Simulation summary

C6Al2Cl10N2S4 in P-1, at 6 GPa by r2SCAN+D3(BJ) (remark: doubtful: the cell isn't fully relaxed) => computed band-gap energy 0.98 eV